First-principles data

At the GAM level, the (010) surface plane of Cu2GeTe3 (copper germanium telluride) (#44) (6.3 Å thick film) shows a density of states within about 0.2 eV of the Fermi level of 0.316 states/eV per atom.